First-principles data

r²SCAN+rVV10 run on La-doped zinc-blende Ga₀.₇₅Sc₀.₂₅N (8.33% of cations replaced), stress-free, one quasi-random Ga32Sc12La4N48 cell (remark: the same calculation in HSE06 missed its lab check) finished: calculated band gap (counting any defect levels) = 2.1 eV
PW6B95-D3(BJ)//ωB97X-D3(BJ) run on silylation channel of the gas-phase SiH₂Cl₂ + Si₂H₆ reaction leading to SiH₃SiH₂Cl + SiH₃Cl (remark: not checked against measurements) finished: reaction enthalpy at 298 K = 8.4 kJ/mol
BEEF-vdW on rev-vdW-DF2 geometries run on SiO₂(0001) (α-quartz, 9.7 geminal SiOH/nm²), ordered monolayer of the silanetriol C4H12O3Si (O-H* + R-Si(OH)3 → O-Si(OH)2R* + H2O, R = butyl), 3.25 molecules per nm², 2 per cell (remark: this kind of calculation missed its lab check; such changes were mostly too negative; the silanes aren't cross-linked; includes a rearrangement of the surface) finished: change in work function on coating (the step in the vacuum level, with no band bending) = -0.31 eV
HSE06 on r²SCAN+rVV10 geometries run on vacuum-separated ZrO₂ (011) slab containing 8 cation planes and constructed from the non-centrosymmetric orthorhombic structure (space group Pca2_1), polar axis c, in-plane lattice relaxed, with areas as cut, with 1 × (OH⁻ added on the positive face and H⁺ added on the negative face) per 38 Å² cell (remark: not checked against measurements) finished: surface energy (mean of both faces, relative to the crystal and free H2O at 0 K) = 1.0 J/m², energy relative to the bulk monoclinic (P21/c) phase and free H2O at 0 K = 360.1 meV per cation, energy of the crystal that it was cut from relative to the bulk monoclinic (P21/c) phase = 62.7 meV per cation
transition-state theory on r²SCAN+rVV10 run on amorphous Si₃N₄ film surface with NH₂ and NH site densities of 4.3 and 4.3 nm⁻², respectively, reaction N-H* + Hf(OtBu)4 → N-Hf(OtBu)3* + tBuOH (Hf(OtBu)4 = tetrakis(tert-butoxo)hafnium) at a full inhibitor layer of butanal (bound by butanal → C4H8O*; 0.9 per nm²), 1.16 nm² cell, gas at 10 Pa (remark: not checked against measurements; an unconfirmed saddle; its edge-sharing tetrahedra may be unusually reactive; one patch of a glass that a learned potential made; the slab has a lower form; with estimated vibrations) finished: log10 of the reverse rate constant in s⁻¹ (250 °C) = 8.1, log10 of the reaction probability per collision (250 °C) = -3.5
r²SCAN-D4//ωB97X-D3(BJ) run on MoF + S⁻ channel of DEA to gaseous MoSF (remark: not checked against measurements) finished: thermochemical threshold energy at 0 K = 2.54 eV
HSE06 hybrid DFT run on alpha-Ga2O3 [R-3c], interstitial Mo (remark: a lower state may be missing; less sure for a partly filled d or f shell; an unsure finite-size correction; the host's gap may be too narrow; the guest may have taken a host atom's site; this method missed its lab check) finished: transition level above valence band (+6/+5) = 1.29 eV, transition level below conduction band (+6/+5) = 3.35 eV
r2SCAN meta-GGA run on low-density a-InGaZnO₄ model with ρ = 5.24 g·cm⁻³, In atom (neighbours O at 2.06, 2.10, 2.14, 2.24, 2.51 and 2.54 Å; nearest metal Zn at 3.13 Å; 4.77 Å from the defect) at an O vacancy (charge +1; the missing O was bonded to 2 Ga and 1 Zn; nearest metals Zn at 1.8 Å, Ga at 1.8 Å, Ga at 2.8 Å, Ga at 3.7 Å and In at 3.9 Å) (remark: not checked against measurements; a learned potential made the glass; this method's Ga and In couplings were 30 to 70% too small in two measured radicals; the isotropic part lacks core polarization; this form is never the stable one in HSE06) finished: isotropic ¹¹⁵In hyperfine coupling = 87.6 MHz, principal ¹¹⁵In hyperfine value (smallest in size) = 85.2 MHz, principal ¹¹⁵In hyperfine value (middle in size) = 85.7 MHz, principal ¹¹⁵In hyperfine value (largest in size) = 92.0 MHz
detailed balance with unit sticking on RPBE//rev-vdW-DF2 run on adsorbed AlCl on Al-terminated θ-CuAl₂(001) (remark: the same calculation in rev-vdW-DF2 missed its lab check on binding energies) finished: log10 of the desorption rate constant in s⁻¹ (200 °C) = 2.5, log10 of the desorption rate constant in s⁻¹ (300 °C) = 4.8, log10 of the desorption rate constant in s⁻¹ (400 °C) = 6.4
r²SCAN+rVV10 run on tetragonal (P42/nmc) Hf₀.₅Zr₀.₅O₂ co-doped with Ga on 3.12% and Sc on 3.12% of the cation sites, with compensating vacancies on 1.56% of the O sites, stress-free, one quasi-random Hf15Zr15GaScO63 cell (remark: this method missed its lab check) finished: energy relative to the polar Pca21 phase = 22.2 meV per formula unit
optB88-vdW//r²SCAN+rVV10 run on clean Ru(0001), reaction Ru(dmbd)(CO)3 → C9H9O3Ru* + H* (by C-H scission; Ru(dmbd)(CO)3 = tricarbonyl(2,3-dimethylbutadiene)ruthenium) at a full inhibitor layer of 3-hexyne (bound by hexyne → C6H9* + ½ H2; 3.2 per nm²), less one molecule per cell,, 1.57 nm² cell (remark: not checked against measurements; a product has no bond to the surface, and might desorb) finished: reaction energy (from the separated reactants to the adsorbed products) = 0.62 eV
r²SCAN+SOC run on damiaoite (PtIn₂), r2SCAN structure finished: mean Fermi velocity = 11.7 ×10⁵ m/s
optB88-vdW//rev-vdW-DF2 run on surface reaction CpAl(CH₃CH(CH₂)CH₃)2(ads) → CpAl(CH₃CH(CH₂)CH₃)(ads) + CH₃CH(CH₂)CH₃(ads) on Al/Ni-terminated NiAl(110) (remark: this method puts whole depositions too far uphill) finished: reaction energy (each species adsorbed separately) = -0.14 eV
r²SCAN+rVV10 run on wurtzite-structure GaN containing 12.5 at.% magnesium and 12.5 at.% zirconium relative to total cations, stress-free, one quasi-random Ga36Mg6Zr6N48 cell (remark: not checked against measurements) finished: static permittivity perpendicular to c (at fixed strain) = 10.40, static permittivity along c (at fixed strain) = 13.19
RPBE ΔSCF on r²SCAN+rVV10 geometries run on clean W(110), Cl atom (in Cl3Mo; bonded to Mo, and to W of the surface) of the adsorbed product of the step MoCl4* → MoCl3* + Cl* (earlier: MoCl5 dissociates at its bond to Cl), coverage 0.88 per nm² (remark: its lab check passed, but had no case like this; the product may have lower forms) finished: core-level Cl 2p3/2 binding energy (from the Fermi level, calibrated to one measured line) = 198.92 eV
r²SCAN+rVV10 run on the 180° domain wall on (11-20) in wurtzite Al0.792B0.208N, the armchair inversion boundary, one random arrangement of 240 sites finished: mean bond length of Al (inside a domain) = 1.874 Å, mean bond length of B (inside a domain) = 1.659 Å, mean bond length of Al (at the wall) = 1.870 Å, mean bond length of B (at the wall) = 1.629 Å
one-shot HSE06 on r²SCAN+rVV10 orbitals and geometries run on a free-standing (100) film of 12 cation layers cut from rock salt (Fm-3m) ZnO, bare (remark: not checked against measurements; the k-mesh can miss a band edge) finished: ionisation energy (mean of both faces) = 6.20 eV, electron affinity (mean of both faces) = 3.61 eV, calculated band gap (counting any surface states) = 2.6 eV
binary-encounter-Bethe (BEB) theory on Hartree-Fock orbitals with an ωB97M-V threshold run on gaseous GeMe3(OAc), name: (acetato)trimethylgermane (remark: not checked against measurements) finished: peak total electron-impact ionization cross section = 19.0 Å², electron energy at the peak of the ionization cross section = 78 eV
r²SCAN+rVV10 run on a-C:H with 36 at.% H (modeled as C₉₆H₅₄), one HF molecule, at one cell's lowest site, centred 2.1 Å from the nearest atom of the undisturbed glass, closest contact H to C 1.95 Å, at rest (remark: the glass is a bond-switching model) finished: harmonic wavenumber of the guest with the glass held still (highest mode) = 3370 cm-1, harmonic wavenumber of the guest with the glass held still (2nd highest mode) = 640 cm-1, harmonic wavenumber of the guest with the glass held still (3rd highest mode) = 470 cm-1, harmonic wavenumber of the guest with the glass held still (4th highest mode) = 210 cm-1, harmonic wavenumber of the guest with the glass held still (5th highest mode) = 160 cm-1, harmonic wavenumber of the guest with the glass held still (6th highest mode) = 80 cm-1
transition-state theory on HSE06-D3(BJ)//r²SCAN+rVV10 run on amorphous Al₂O₃ with 7.2 OH per 100 Å² of surface, reaction O-[C3H9Si]* + AlMe3 → O-AlMe2* + [C3H9Si]Me (AlMe3 = trimethylaluminium) at a full inhibitor layer of (dimethylamino)trimethylsilane (bound by SiMe3(NMe2) + H* → SiC3H9* + C2H7N; 2.7 per nm²), less one molecule per cell,, 1.11 nm² cell, gas at 10 Pa (remark: not checked against measurements; from a constrained structure, not a true saddle; one patch of a glass that a learned potential made; the slab has a lower form; with estimated vibrations) finished: log10 of the net rate per site in s⁻¹, ignoring competing reactions (150 °C) = -11.9, log10 of the net rate per site in s⁻¹, ignoring competing reactions (250 °C) = -7.1, log10 of the net rate per site in s⁻¹, ignoring competing reactions (350 °C) = -4.2
B2GP-PLYP-D3(BJ)//ωB97X-D3(BJ) run on gas-phase dissociative ionization e⁻ + MoO2(OiPr) → MoO2 + OiPr⁺ (rearranged) + 2 e⁻ (remark: not checked against measurements) finished: thermochemical threshold energy at 0 K = 10.30 eV
PBE0-D3(BJ)//ωB97X-D3(BJ) run on gaseous GaMe(OSiH3), name: methyl(siloxo)gallium (remark: not checked against measurements) finished: vertical ionization energy = 7.86 eV, adiabatic ionization energy = 6.66 eV, vertical electron affinity = 1.17 eV, adiabatic electron affinity = 1.62 eV, anion vertical detachment energy = 1.96 eV
r²SCAN+rVV10//rev-vdW-DF2 run on an adlayer of atomic N on Ni(111), 0.85 nm² cell (remark: not checked against measurements; its magnetic state may differ from rev-vdW-DF2's) finished: mean formation energy per adsorbate (18.9 per nm², against N2(g)) = 1.28 eV
rev-vdW-DF2//r²SCAN+rVV10 run on amorphous HfO2 with 6.7 OH per nm², reaction O-H* + Ru(dmpd)2 → O-Ru(dmpd)* + Hdmpd (Ru(dmpd)2 = bis(2,4-dimethylpentadienyl)ruthenium), 1.19 nm² cell (remark: not checked against measurements; one patch of a glass that a learned potential made) finished: reaction energy (from the separated reactants to the adsorbed products) = -0.21 eV, reaction energy (from the separated reactants to the separated products) = 0.43 eV, desorption energy of the gaseous product = 0.64 eV